DFT results

gaseous SiH3OO⁺, triplet, cation of: silylperoxyl radical / ωB97X-D3(BJ) (remark: the ion is at best metastable) / net charge on the SiH<sub>3</sub> group from Hirshfeld population analysis 0.65 e / least positive oxygen partial atomic charge (Hirshfeld) 0.12 e / Hirshfeld charge of the most positive oxygen atom 0.23 e / Hirshfeld spin density on the SiH<sub>3</sub> group 0.08 / min. Hirshfeld spin on one O atom 0.77 / maximum Hirshfeld spin population on a single O atom 1.16